Calculated properties

reaction TiBr$_{4}$(g) + 4 SiH$_{3}$CH$_{3}$(g) → TiSi$_{2}$(s) + 2 SiBr$_{2}$(g) + 4 H$_{2}$(g) + 4 CH$_{4}$(g) / RPBE//rev-vdW-DF2 (remark: this method missed its lab check, putting depositions too far uphill) / ΔE$_{el}$ for the reaction 1.63 eV / reaction free energy ΔG(T = 200 °C, p$_{i}$ = 1 bar for each gas) -1.07 eV / reaction free energy ΔG(T = 300 °C, p$_{i}$ = 1 bar for each gas) -1.62 eV / reaction free energy ΔG(T = 400 °C, p$_{i}$ = 1 bar for each gas) -2.17 eV
reaction Ru(hfac)2(CO)2(g) + 3/2 CH3OH(g) → Ru(s) + 4 CF3CHO(g) + C2H4(g) + 7/2 CO(g), hfac: hexafluoroacetylacetonate / r2SCAN+rVV10//rev-vdW-DF2 (remark: this method missed its lab check, putting depositions too far uphill) / ΔE$_{el}$ for the reaction 7.11 eV / reaction free energy ΔG(T = 200 °C, p$_{i}$ = 1 bar for each gas) 1.43 eV / reaction free energy ΔG(T = 300 °C, p$_{i}$ = 1 bar for each gas) 0.37 eV / reaction free energy ΔG(T = 400 °C, p$_{i}$ = 1 bar for each gas) -0.68 eV